Computed values

RhGa3 [P42/mnm], r2SCAN structure by LAK + Boltzmann transport with a constant mean free path (remark: not checked against measurements) -> orbital MR (B ⊥ I, Bλ = 100 T nm, three-axis average) 2.2 %, orbital MR (B ⊥ I, Bλ = 1000 T nm, three-axis average) 88 %, longitudinal orbital MR (three-axis average, field × mean free path = 100 T nm) 0.68 %, longitudinal orbital MR (three-axis average, field × mean free path = 1000 T nm) 15 %
La3 Pt4 [R$\bar{3}$, #148], r²SCAN geometry by r²SCAN+SOC + Boltzmann transport with a constant mean free path (remark: not checked against measurements) -> orbital MR (B ⊥ I, Bλ = 100 T nm, three-axis average) 2.9 %, orbital MR (B ⊥ I, Bλ = 1000 T nm, three-axis average) 85 %, longitudinal orbital MR (three-axis average, field × mean free path = 100 T nm) 1.6 %, longitudinal orbital MR (three-axis average, field × mean free path = 1000 T nm) 34 %
Pt3 Ta1 [Pmmn, #59], DFT-r2SCAN optimised structure, a$_0$ < c$_0$ < b$_0$ by PBEsol + Boltzmann transport with a constant mean free path (remark: not checked against measurements) -> orbital MR (B ⊥ I, Bλ = 100 T nm, three-axis average) 1.3 %, orbital MR (B ⊥ I, Bλ = 1000 T nm, three-axis average) 38 %, longitudinal orbital MR (three-axis average, field × mean free path = 100 T nm) 0.58 %, longitudinal orbital MR (three-axis average, field × mean free path = 1000 T nm) 13 %
L12 NbRh$_3$, r²SCAN geometry by PBEsol + Boltzmann transport with a constant mean free path (remark: not checked against measurements) -> orbital MR (B ⊥ I, Bλ = 100 T nm, three-axis average) 0.33 %, orbital MR (B ⊥ I, Bλ = 1000 T nm, three-axis average) 21 %, longitudinal orbital MR (three-axis average, field × mean free path = 100 T nm) 0.068 %, longitudinal orbital MR (three-axis average, field × mean free path = 1000 T nm) 1.7 %